Relaxed structures from a DFT study of Hf on Mo's site near the interface of amorphous HfO2 on monolayer MoS2

They can include metastable forms and reference structures, such as a clean host or a free molecule. Learned potentials proposed many of the starting structures, and made any amorphous part.

A periodic cell (H8Hf47Mo15O96S32, charge +1, net moment 1 μB), relaxed in r2SCAN+rVV10:
198
Lattice="12.6898 0 0 0 10.9897 0 0 0 19.6023" pbc="T T T"
S 4.533 1.457 1.541
S 7.662 1.451 1.508
S 10.82 1.463 1.524
S 12.446 4.108 1.532
S 6.086 4.184 1.529
S 9.265 4.172 1.518
S 1.346 6.794 1.516
S 7.664 6.92 1.502
S 10.867 6.907 1.496
S 3.027 9.735 1.514
S 6.106 9.695 1.544
S 9.225 9.719 1.495
S 12.368 9.73 1.463
S 1.344 1.399 1.555
S 2.931 4.123 1.573
S 4.482 6.934 1.572
Mo 9.265 6.015 3.049
Mo 10.794 8.774 3.017
Mo 2.987 0.545 3.117
Mo 6.105 0.53 3.098
Mo 9.239 0.534 3.068
Mo 12.374 0.545 3.076
Mo 1.335 3.211 3.124
Mo 4.533 3.258 3.116
Mo 7.68 3.276 3.073
Mo 10.832 3.265 3.097
Mo 2.939 5.937 3.12
Mo 12.441 5.924 3.077
Mo 6.089 6.019 3.084
Hf 1.349 8.745 3.068
Mo 4.565 8.773 3.111
Mo 7.675 8.755 3.059
S 1.306 1.371 4.646
S 10.792 1.439 4.649
S 7.68 1.456 4.647
S 6.121 4.199 4.649
S 9.251 4.209 4.638
S 7.692 6.933 4.621
S 10.843 6.935 4.577
S 9.245 9.662 4.577
S 12.343 9.689 4.593
S 4.55 1.448 4.682
S 2.943 4.125 4.687
S 12.422 4.14 4.66
S 1.327 6.812 4.662
S 4.524 6.923 4.657
S 3.003 9.71 4.674
S 6.143 9.681 4.661
H 9.03 10.099 6.711
H 11.175 7.426 7.079
O 2.47 2.013 7.19
H 9.04 3.402 7.168
O 12.061 2.563 7.3
O 11.878 10.652 7.252
H 6.29 5.418 7.43
O 12.094 7.505 7.365
O 9.137 10.803 7.359
O 6.704 6.294 7.532
Hf 10.717 1.193 7.582
O 1.581 4.754 7.589
O 3.627 6.618 7.603
O 5.314 3.866 7.767
O 4.295 9.786 7.809
O 8.958 2.792 7.92
O 1.889 9.771 7.947
O 5.155 1.08 8.246
Hf 3.084 0.505 8.311
Hf 1.031 2.844 8.326
Hf 3.586 4.726 8.261
O 10.999 4.976 8.332
Hf 12.643 9.279 8.403
O 7.556 8.97 8.469
Hf 0.086 5.809 8.559
Hf 3.24 8.212 8.626
Hf 6.575 2.578 8.658
Hf 5.966 10.2 8.845
O 1.279 7.505 9.04
O 7.487 0.668 9.248
O 1.02 1.102 9.283
Hf 7.192 7.034 9.253
O 9.101 6.422 9.421
O 10.69 8.835 9.402
Hf 9.086 10.05 9.418
O 10.477 0.693 9.466
O 7.463 4.388 9.547
O 2.961 3.183 9.554
Hf 9.596 4.39 9.612
O 5.284 8.076 9.563
O 0.571 4.246 9.883
O 3.694 5.54 10.141
O 3.149 0.166 10.312
O 12.182 6.535 10.438
O 0.426 9.694 10.351
O 5.93 2.53 10.518
O 11.112 3.177 10.574
O 3.042 8.276 10.754
O 8.429 8.53 10.848
O 5.775 10.566 10.776
Hf 10.203 7.341 10.941
O 8.545 2.644 11.017
O 6.489 6.215 11.084
Hf 1.147 0.51 11.184
Hf 0.867 7.925 11.171
Hf 10.299 1.562 11.338
Hf 4.605 6.959 11.296
O 8.865 10.925 11.321
Hf 7.089 1.056 11.43
Hf 2.932 3.978 11.43
O 10.248 5.327 11.378
Hf 6.836 4.155 11.552
Hf 12.194 4.661 11.63
Hf 4.022 10.18 11.855
O 1.508 5.416 11.95
O 1.778 2.292 12.078
O 11.632 8.255 12.126
O 12.039 0.749 12.212
O 4.873 4.252 12.269
O 5.225 8.592 12.48
O 2.057 10.235 12.483
Hf 8.258 9.292 12.765
O 4.529 0.617 13.049
O 6.847 2.429 13.042
O 8.189 4.674 13.033
O 9.276 7.386 12.988
O 1.502 7.876 13.028
O 3.752 6.545 13.139
O 7.126 10.871 13.183
O 9.803 1.684 13.315
O 12.303 3.565 13.362
O 9.953 9.824 13.531
O 12.193 6.139 13.633
O 2.783 4.011 13.67
Hf 1.79 6.062 13.98
Hf 1.323 2.584 14.134
Hf 11.063 7.93 14.059
Hf 11.18 0.345 14.151
O 6.021 5.949 14.194
Hf 8.533 3.015 14.286
Hf 5.027 7.745 14.331
Hf 5.894 0.885 14.448
Hf 4.641 4.459 14.435
Hf 8.055 6.282 14.391
O 7.188 8.316 14.393
Hf 1.606 9.446 14.378
O 12.256 9.574 14.564
O 1.708 0.533 14.666
O 3.565 9.104 14.833
O 4.792 2.503 15.139
O 9.997 6.163 15.129
Hf 11.57 4.773 15.159
O 0.939 4.555 15.313
O 12.448 1.756 15.355
O 1.39 7.526 15.372
O 7.524 1.784 15.541
O 10.187 3.267 15.468
O 7.814 4.527 15.518
O 3.438 5.81 15.472
O 5.718 10.306 15.679
O 10.184 0.533 15.829
O 9.913 8.716 15.889
O 2.269 2.589 16.108
O 11.993 6.568 16.373
O 5.251 7.798 16.361
O 7.852 6.93 16.478
O 5.291 4.501 16.614
Hf 7.094 8.899 16.578
O 1.648 9.671 16.642
Hf 1.283 0.715 16.716
Hf 3.902 9.51 16.845
Hf 11.228 2.092 17.04
Hf 4.237 2.458 17.101
Hf 10.175 7.106 17.097
O 11.836 4.097 17.158
Hf 0.83 7.73 17.233
O 8.084 10.525 17.199
O 3.346 0.527 17.304
Hf 1.229 3.984 17.283
Hf 7.196 5.074 17.328
O 12.078 0.121 17.421
Hf 3.807 5.986 17.439
Hf 10.267 10.178 17.368
Hf 7.751 1.556 17.507
O 1.626 5.923 17.842
O 3.075 7.913 17.807
O 5.806 1.569 17.935
O 11.615 8.454 17.936
O 0.548 2.217 18.019
O 3.251 3.996 18.062
O 9.752 1.286 18.214
O 7.824 3.442 18.159
O 9.18 5.66 18.235
O 5.662 9.427 18.15
O 8.966 8.493 18.27
O 5.671 6.127 18.527
H 5.861 10.306 18.509
H 9.56 4.845 18.582
H 5.827 7.002 18.904
H 8.831 8.237 19.187

A periodic cell (H8Hf47Mo15O96S32, charge +2), relaxed in r2SCAN+rVV10:
198
Lattice="12.6898 0 0 0 10.9897 0 0 0 19.6023" pbc="T T T"
S 7.683 1.438 1.514
S 10.85 1.444 1.534
S 12.466 4.103 1.542
S 6.107 4.177 1.534
S 9.289 4.158 1.53
S 1.382 6.774 1.527
S 7.68 6.906 1.511
S 10.886 6.882 1.494
S 3.06 9.721 1.536
S 6.147 9.691 1.536
S 9.265 9.692 1.516
S 12.396 9.717 1.47
S 1.378 1.385 1.568
S 4.559 1.447 1.554
S 2.95 4.093 1.584
S 4.491 6.934 1.597
Mo 10.855 8.739 3.034
Mo 6.13 0.51 3.108
Mo 9.262 0.523 3.073
Mo 12.401 0.506 3.089
Mo 3.009 0.555 3.137
Mo 1.347 3.192 3.139
Mo 10.868 3.249 3.102
Mo 4.563 3.25 3.131
Mo 7.695 3.262 3.08
Mo 2.948 5.887 3.136
Mo 12.44 5.933 3.086
Mo 6.106 6.005 3.096
Mo 9.286 6.009 3.056
Hf 1.365 8.723 3.074
Mo 7.695 8.738 3.07
Mo 4.63 8.793 3.122
S 10.818 1.423 4.648
S 9.276 4.192 4.637
S 7.712 6.918 4.633
S 10.859 6.904 4.6
S 9.282 9.642 4.576
S 12.375 9.678 4.611
S 1.346 1.356 4.666
S 4.579 1.437 4.697
S 7.705 1.445 4.654
S 2.958 4.097 4.703
S 12.435 4.136 4.67
S 6.148 4.189 4.666
S 1.358 6.794 4.671
S 4.537 6.925 4.659
S 3.034 9.686 4.674
S 6.186 9.678 4.688
H 9.05 10.104 6.708
H 11.137 7.439 7.112
O 2.466 2.029 7.171
H 9.042 3.413 7.171
O 11.856 10.658 7.227
O 12.045 2.576 7.291
H 6.28 5.423 7.437
O 12.068 7.517 7.358
O 9.121 10.816 7.353
O 6.699 6.298 7.531
Hf 10.7 1.204 7.585
O 1.573 4.769 7.584
O 3.617 6.627 7.602
O 5.302 3.875 7.766
O 4.285 9.801 7.8
O 8.957 2.797 7.919
O 1.877 9.787 7.93
O 5.144 1.091 8.242
Hf 3.075 0.515 8.306
Hf 1.015 2.857 8.316
Hf 3.578 4.738 8.265
O 10.987 4.987 8.326
Hf 12.63 9.294 8.391
O 7.548 8.978 8.466
Hf 0.078 5.83 8.551
Hf 3.229 8.228 8.615
Hf 6.565 2.584 8.658
Hf 5.957 10.209 8.841
O 1.264 7.525 9.023
O 7.478 0.677 9.244
O 1.01 1.112 9.266
Hf 7.185 7.046 9.253
O 9.097 6.424 9.412
O 10.681 8.84 9.393
Hf 9.078 10.055 9.415
O 10.477 0.693 9.464
O 2.931 3.189 9.547
O 7.457 4.391 9.546
Hf 9.583 4.393 9.618
O 5.275 8.088 9.554
O 0.535 4.249 9.858
O 3.698 5.531 10.148
O 3.138 0.174 10.304
O 0.411 9.71 10.337
O 12.183 6.542 10.436
O 5.921 2.537 10.518
O 11.105 3.181 10.573
O 3.03 8.281 10.739
O 8.423 8.533 10.842
O 5.763 10.575 10.771
Hf 10.199 7.348 10.938
O 8.54 2.653 11.013
O 6.478 6.221 11.078
Hf 1.139 0.52 11.173
Hf 0.856 7.947 11.162
Hf 10.292 1.565 11.339
Hf 4.595 6.973 11.287
O 8.857 10.93 11.317
Hf 7.08 1.06 11.428
Hf 2.947 3.969 11.444
O 10.243 5.335 11.374
Hf 6.83 4.161 11.555
Hf 12.187 4.666 11.634
O 1.508 5.39 11.942
Hf 4.015 10.192 11.853
O 1.775 2.295 12.074
O 11.624 8.265 12.122
O 12.033 0.752 12.209
O 4.876 4.243 12.283
O 5.211 8.601 12.476
O 2.041 10.234 12.47
Hf 8.251 9.294 12.763
O 4.517 0.627 13.048
O 6.846 2.429 13.041
O 8.184 4.676 13.033
O 9.271 7.39 12.985
O 1.496 7.871 13.016
O 3.747 6.544 13.13
O 7.114 10.87 13.177
O 9.797 1.684 13.315
O 12.293 3.564 13.36
O 9.945 9.827 13.531
O 12.186 6.136 13.62
O 2.783 4.008 13.673
Hf 1.788 6.061 13.972
Hf 11.18 0.343 14.143
Hf 1.317 2.588 14.13
Hf 11.056 7.93 14.057
O 6.015 5.951 14.197
Hf 8.526 3.016 14.286
Hf 5.02 7.747 14.327
Hf 5.888 0.886 14.447
Hf 4.64 4.458 14.444
Hf 8.048 6.284 14.389
O 7.179 8.318 14.389
Hf 1.6 9.443 14.369
O 12.25 9.573 14.561
O 1.696 0.535 14.658
O 3.558 9.108 14.828
O 4.791 2.502 15.146
O 9.989 6.163 15.126
Hf 11.564 4.776 15.154
O 0.933 4.556 15.308
O 12.441 1.756 15.35
O 1.386 7.525 15.363
O 7.52 1.783 15.543
O 10.182 3.268 15.469
O 7.806 4.527 15.519
O 3.433 5.812 15.469
O 5.711 10.308 15.679
O 10.186 0.532 15.83
O 9.901 8.717 15.888
O 2.263 2.59 16.107
O 11.983 6.579 16.36
O 5.244 7.801 16.36
O 7.845 6.932 16.477
O 5.282 4.503 16.62
Hf 7.085 8.9 16.574
O 1.64 9.673 16.635
Hf 1.284 0.716 16.709
Hf 3.895 9.51 16.841
Hf 11.22 2.098 17.038
Hf 4.23 2.458 17.105
Hf 10.163 7.104 17.095
O 11.831 4.102 17.155
Hf 0.823 7.732 17.223
O 8.079 10.53 17.196
O 3.339 0.527 17.303
Hf 1.221 3.985 17.28
Hf 7.186 5.078 17.329
O 12.067 0.122 17.409
Hf 3.797 5.989 17.438
Hf 10.248 10.173 17.367
Hf 7.742 1.562 17.509
O 1.615 5.926 17.835
O 3.065 7.915 17.806
O 5.798 1.566 17.945
O 11.603 8.456 17.937
O 0.536 2.212 18.015
O 3.24 3.996 18.068
O 9.746 1.29 18.213
O 7.81 3.446 18.165
O 9.171 5.662 18.24
O 5.655 9.436 18.151
O 8.953 8.495 18.267
O 5.659 6.135 18.534
H 5.849 10.327 18.485
H 9.551 4.844 18.579
H 5.815 7.023 18.883
H 8.824 8.251 19.188

A periodic cell (H8Hf47Mo15O96S32, charge +3, net moment 1 μB), relaxed in r2SCAN+rVV10:
198
Lattice="12.6898 0 0 0 10.9897 0 0 0 19.6023" pbc="T T T"
S 1.364 1.453 1.55
S 4.551 1.514 1.535
S 7.676 1.504 1.506
S 10.833 1.518 1.53
S 6.1 4.236 1.526
S 9.278 4.219 1.526
S 12.452 4.165 1.53
S 1.364 6.841 1.504
S 10.874 6.945 1.485
S 7.672 6.969 1.498
S 3.05 9.791 1.508
S 6.132 9.76 1.526
S 9.249 9.766 1.489
S 12.382 9.788 1.454
S 2.943 4.165 1.562
S 4.489 6.996 1.572
Mo 9.274 6.069 3.048
Mo 7.685 8.807 3.049
Mo 10.831 8.813 3.01
Mo 3.002 0.619 3.11
Mo 6.12 0.581 3.095
Mo 9.252 0.587 3.067
Mo 12.387 0.58 3.072
Mo 1.345 3.267 3.116
Mo 4.548 3.313 3.112
Mo 7.686 3.327 3.076
Mo 10.852 3.317 3.101
Mo 2.941 5.965 3.111
Mo 12.434 5.989 3.07
Mo 6.102 6.068 3.08
Hf 1.365 8.791 3.051
Mo 4.608 8.849 3.101
S 1.328 1.424 4.638
S 7.691 1.507 4.648
S 9.262 4.259 4.638
S 4.527 6.987 4.641
S 7.698 6.987 4.617
S 10.851 6.977 4.577
S 9.265 9.704 4.561
S 12.36 9.739 4.586
S 4.564 1.503 4.68
S 10.81 1.489 4.653
S 2.952 4.171 4.685
S 12.436 4.201 4.657
S 6.13 4.255 4.651
S 1.348 6.866 4.651
S 6.168 9.739 4.665
S 3.021 9.761 4.657
H 9.044 10.152 6.679
H 11.189 7.452 7.009
O 2.474 2.017 7.195
H 8.973 3.427 7.221
O 11.933 10.762 7.271
H 6.312 5.398 7.425
O 12.083 7.515 7.369
O 9.164 10.814 7.371
O 11.932 2.772 7.492
Hf 10.703 1.241 7.602
O 1.608 4.774 7.591
O 6.737 6.264 7.556
O 3.659 6.596 7.615
O 5.331 3.848 7.788
O 4.312 9.778 7.792
O 1.899 9.758 7.937
O 8.9 2.805 7.966
O 5.168 1.063 8.246
Hf 3.095 0.493 8.288
Hf 1.05 2.854 8.346
Hf 3.615 4.718 8.273
O 10.899 4.985 8.272
Hf 12.64 9.316 8.373
Hf 0.158 5.849 8.529
O 7.585 8.941 8.47
Hf 3.266 8.209 8.597
Hf 6.569 2.544 8.662
Hf 5.987 10.169 8.827
O 1.297 7.48 9.016
O 7.496 0.641 9.261
O 1.006 1.096 9.263
Hf 7.23 7.001 9.263
O 9.193 6.356 9.354
O 10.711 8.839 9.394
Hf 9.099 10.037 9.408
O 10.466 0.701 9.473
O 5.319 8.056 9.539
O 2.901 3.198 9.569
O 7.449 4.403 9.609
Hf 9.514 4.306 9.725
O 0.482 4.276 9.816
O 3.751 5.495 10.166
O 3.151 0.176 10.299
O 0.432 9.691 10.323
O 12.187 6.537 10.409
O 5.941 2.503 10.532
O 11.102 3.153 10.602
O 3.051 8.271 10.711
O 8.459 8.483 10.837
O 5.775 10.535 10.76
Hf 10.236 7.335 10.935
O 8.567 2.638 11.019
O 6.504 6.213 11.114
Hf 0.874 7.933 11.15
Hf 1.176 0.504 11.156
Hf 4.623 6.977 11.271
O 8.874 10.893 11.329
Hf 7.083 1.012 11.43
Hf 10.305 1.525 11.365
O 10.246 5.321 11.392
Hf 2.971 3.96 11.46
Hf 6.809 4.13 11.596
Hf 12.191 4.659 11.624
Hf 4.032 10.181 11.849
O 1.51 5.359 11.93
O 1.767 2.287 12.066
O 11.643 8.237 12.133
O 12.058 0.705 12.21
O 4.883 4.172 12.318
O 5.202 8.586 12.486
O 2.058 10.198 12.455
Hf 8.279 9.257 12.771
O 4.543 0.609 13.045
O 8.203 4.63 13.032
O 9.291 7.361 12.996
O 1.511 7.841 13.003
O 6.875 2.379 13.053
O 3.751 6.508 13.095
O 7.123 10.822 13.178
O 9.832 1.62 13.358
O 12.281 3.55 13.354
O 12.185 6.106 13.598
O 9.967 9.802 13.564
O 2.78 3.991 13.684
Hf 1.807 6.04 13.964
Hf 11.272 0.283 14.107
Hf 1.3 2.589 14.109
Hf 11.065 7.876 14.078
O 6.012 5.907 14.18
Hf 8.531 2.973 14.298
Hf 5.012 7.7 14.321
Hf 8.039 6.241 14.376
O 7.176 8.271 14.374
Hf 1.623 9.405 14.353
Hf 5.909 0.846 14.458
Hf 4.645 4.419 14.459
O 1.655 0.517 14.613
O 12.269 9.508 14.57
O 3.571 9.098 14.833
O 4.806 2.461 15.15
Hf 11.566 4.758 15.135
O 9.97 6.108 15.126
O 12.426 1.765 15.34
O 0.93 4.552 15.311
O 3.456 5.817 15.449
O 1.42 7.505 15.356
O 10.182 3.238 15.489
O 7.775 4.471 15.507
O 7.562 1.716 15.568
O 5.735 10.277 15.692
O 10.301 0.429 15.882
O 9.789 8.692 15.93
O 2.254 2.574 16.089
O 11.953 6.654 16.263
O 5.251 7.77 16.346
O 7.834 6.867 16.456
Hf 1.318 0.716 16.647
O 5.26 4.463 16.619
Hf 7.096 8.843 16.567
O 1.619 9.67 16.628
Hf 3.918 9.487 16.846
Hf 11.19 2.128 17.033
Hf 4.232 2.453 17.105
Hf 10.122 7.057 17.091
O 11.822 4.13 17.157
Hf 0.805 7.732 17.198
O 8.067 10.497 17.232
O 11.981 0.088 17.256
O 3.341 0.512 17.252
Hf 1.207 3.967 17.278
Hf 7.171 5.039 17.326
Hf 3.781 5.978 17.432
Hf 10.136 10.088 17.455
Hf 7.713 1.536 17.554
O 1.575 5.92 17.788
O 3.051 7.899 17.78
O 11.533 8.446 17.943
O 5.772 1.561 17.959
O 0.485 2.148 17.963
O 3.205 3.989 18.048
O 5.664 9.354 18.148
O 9.743 1.255 18.196
O 7.821 3.417 18.158
O 9.14 5.632 18.24
O 8.864 8.413 18.279
O 5.641 6.095 18.507
H 9.505 4.837 18.648
H 5.877 10.2 18.57
H 5.803 6.95 18.93
H 8.684 8.125 19.18

A periodic cell (H8Hf47Mo15O96S32, charge +3, net moment 1 μB), relaxed in r2SCAN+rVV10:
198
Lattice="12.6898 0 0 0 10.9897 0 0 0 19.6023" pbc="T T T"
S 12.337 9.777 1.438
S 1.316 1.443 1.542
S 4.507 1.501 1.527
S 7.634 1.493 1.494
S 10.791 1.509 1.514
S 12.415 4.147 1.517
S 6.059 4.221 1.522
S 9.236 4.209 1.513
S 1.318 6.832 1.492
S 10.834 6.944 1.479
S 7.635 6.955 1.49
S 6.08 9.741 1.529
S 3.004 9.779 1.493
S 9.196 9.761 1.467
S 2.905 4.161 1.558
S 4.456 6.973 1.555
Mo 9.235 6.053 3.039
Hf 1.32 8.788 3.038
Mo 7.649 8.795 3.039
Mo 10.762 8.816 2.993
Mo 2.963 0.586 3.099
Mo 6.077 0.572 3.084
Mo 9.211 0.572 3.051
Mo 12.344 0.588 3.06
Mo 1.307 3.256 3.108
Mo 4.504 3.299 3.106
Mo 7.651 3.314 3.067
Mo 10.804 3.306 3.09
Mo 2.91 5.974 3.1
Mo 12.412 5.964 3.057
Mo 6.061 6.058 3.072
Mo 4.541 8.816 3.092
S 1.276 1.411 4.627
S 7.653 1.492 4.635
S 10.761 1.475 4.635
S 6.09 4.239 4.641
S 9.223 4.249 4.632
S 12.395 4.187 4.646
S 1.299 6.856 4.638
S 4.492 6.965 4.64
S 7.662 6.976 4.607
S 10.815 6.979 4.557
S 6.118 9.72 4.644
S 9.217 9.7 4.558
S 12.315 9.726 4.569
S 4.522 1.487 4.669
S 2.913 4.17 4.675
S 2.974 9.749 4.652
H 9.006 10.094 6.716
H 11.219 7.47 6.943
O 2.537 2.049 7.186
O 12.034 2.561 7.239
H 8.995 3.415 7.171
O 11.855 10.679 7.239
O 12.097 7.529 7.341
H 6.278 5.418 7.42
O 9.124 10.79 7.372
O 6.707 6.283 7.54
Hf 10.675 1.208 7.553
O 3.612 6.597 7.65
O 1.533 4.788 7.702
O 5.296 3.858 7.834
O 4.316 9.791 7.808
O 8.927 2.807 7.928
O 1.9 9.791 7.922
Hf 1.023 2.808 8.216
Hf 3.113 0.502 8.291
O 5.182 1.079 8.262
Hf 3.581 4.727 8.322
O 10.998 4.968 8.337
Hf 12.646 9.324 8.375
Hf 0.026 5.878 8.533
O 7.586 8.957 8.506
Hf 3.232 8.232 8.603
Hf 6.591 2.578 8.662
Hf 5.991 10.189 8.848
O 1.257 7.546 9.03
O 1.037 1.102 9.233
O 7.512 0.66 9.28
Hf 7.201 7.013 9.254
O 9.125 6.435 9.426
O 10.719 8.839 9.418
Hf 9.113 10.054 9.43
O 10.481 0.732 9.459
O 2.805 3.246 9.613
O 7.478 4.408 9.569
Hf 9.585 4.413 9.632
O 5.306 8.083 9.552
O 0.393 4.08 9.893
O 3.791 5.475 10.208
O 3.17 0.193 10.303
O 0.419 9.743 10.327
O 5.973 2.527 10.537
O 12.229 6.52 10.457
O 11.174 3.213 10.589
O 3.045 8.28 10.713
O 5.783 10.565 10.781
O 8.47 8.547 10.886
O 8.612 2.675 11.032
Hf 10.22 7.358 10.953
Hf 1.194 0.536 11.141
O 6.504 6.217 11.113
Hf 0.873 7.991 11.147
Hf 10.322 1.565 11.346
Hf 4.629 7.001 11.27
O 8.918 10.939 11.348
Hf 7.116 1.033 11.43
O 10.248 5.344 11.395
Hf 3.03 3.936 11.516
Hf 6.869 4.153 11.578
Hf 12.182 4.703 11.742
O 1.528 5.294 11.931
Hf 4.043 10.202 11.865
O 1.828 2.265 12.117
O 11.654 8.254 12.147
O 12.079 0.745 12.2
O 4.945 4.153 12.358
O 2.049 10.195 12.442
O 5.198 8.6 12.501
Hf 8.301 9.282 12.803
O 8.229 4.647 13.049
O 9.309 7.379 13.019
O 1.527 7.825 12.999
O 4.532 0.618 13.078
O 6.913 2.383 13.059
O 3.77 6.499 13.092
O 7.125 10.832 13.173
O 9.865 1.646 13.355
O 12.289 3.533 13.399
O 12.188 6.087 13.589
O 9.996 9.823 13.582
O 2.819 3.993 13.719
Hf 1.846 6.041 13.973
Hf 11.3 0.309 14.096
Hf 1.338 2.58 14.137
Hf 11.085 7.895 14.088
O 6.038 5.923 14.197
Hf 8.553 2.981 14.303
Hf 5.024 7.7 14.33
Hf 1.64 9.403 14.348
Hf 8.062 6.251 14.392
O 7.191 8.285 14.39
Hf 5.928 0.854 14.464
Hf 4.69 4.42 14.475
O 1.688 0.514 14.627
O 12.294 9.525 14.571
O 3.584 9.098 14.84
O 9.994 6.106 15.14
O 4.835 2.465 15.171
Hf 11.586 4.756 15.169
O 0.958 4.557 15.325
O 12.458 1.759 15.359
O 1.432 7.502 15.354
O 10.204 3.236 15.512
O 7.793 4.475 15.517
O 3.493 5.841 15.452
O 7.586 1.72 15.573
O 5.748 10.288 15.7
O 10.336 0.431 15.884
O 9.832 8.689 15.926
O 2.28 2.57 16.105
O 11.979 6.646 16.275
O 5.268 7.779 16.355
O 7.857 6.875 16.468
O 5.285 4.469 16.634
Hf 7.108 8.848 16.575
O 1.638 9.666 16.634
Hf 1.339 0.709 16.662
Hf 3.934 9.492 16.851
Hf 11.216 2.125 17.048
Hf 4.257 2.45 17.122
Hf 10.149 7.058 17.099
O 11.85 4.128 17.179
Hf 0.831 7.732 17.206
O 8.095 10.498 17.22
O 12.006 0.087 17.276
O 3.36 0.511 17.27
Hf 1.236 3.966 17.293
Hf 7.197 5.043 17.338
Hf 3.807 5.985 17.44
Hf 10.164 10.088 17.452
Hf 7.737 1.536 17.558
O 1.604 5.92 17.795
O 3.07 7.902 17.788
O 11.562 8.443 17.947
O 5.797 1.556 17.971
O 0.512 2.147 17.978
O 3.232 3.992 18.056
O 9.763 1.25 18.2
O 7.844 3.417 18.164
O 9.166 5.633 18.247
O 5.682 9.363 18.154
O 8.892 8.419 18.28
O 5.668 6.106 18.513
H 5.891 10.208 18.578
H 9.532 4.84 18.655
H 5.83 6.96 18.936
H 8.716 8.126 19.18
